DFT results

nickel tellurite (R-3); r2SCAN+rVV10; volume: 14.2 Å³ per atom
Ti$_{2}$PN (Pbam); r2SCAN+rVV10; density: 4.63 g/cm³; energy above competing phases: 149 meV/atom; cohesive energy: 6.07 eV/atom; states at Fermi level: 0.51 per eV per atom
Ta$_{13}$Ge$_{2}$ (Pnnm), non-spin-polarized; r²SCAN; volume: 17.7 Å³ per atom
Na$_{7}$VO$_{6}$ (P2$_{1}$3), (201) surface; r²SCAN (remark: perhaps lowered by a distortion); surface energy: 0.61 J/m²